compound & system & functional & remark & ¹¹B Fermi contact term A$_{iso}$ [MHz] & b(¹¹B) (A∥ = a + 2b) [MHz] \\
\hline
cubic BN & Cr$_{B}$, charge -2, spin 5/2, about Td symmetry, nucleus: B with 4 N at 1.55 to 1.57 Å, 3.61 Å from the atom with the most spin, mean of 6 alike & r²SCAN on HSE06 geometries & in a test radical the isotropic part was over 25% off the all-electron value & -0.01 & 0.46 \\